With one-shot HSE06 on r2SCAN+rVV10 orbitals and geometries, we obtain for an unsupported (100) nanosheet comprising 5 cationic layers of t-ZrO$_{2}$ (P42/nmc) (bare slab, Miller indices for a 3.6 × 3.6 × 5.2 Å cell) (remark: this method missed its lab check; the k-mesh can miss a band edge) an IE from the bulk valence band edge (two-face mean) of 6.78 eV.